DFT results

Crystal  Space group  System  Method  Result
A15 V₃Ga  Pm3̄n  -  AM05  electronic DOS in a window of about ±0.2 eV centered on the Fermi energy 1.822 states/eV per atom
Hf₂ZrTiO₈  Cmm2  +2.4% biaxial strain parallel to (001)  GGA-PBEsol  softest optical mode frequency at q = 0 (negative if unstable) 48.03 cm⁻¹; average high-frequency dielectric constant 5.514; polarization-averaged long-wavelength refractive index 2.348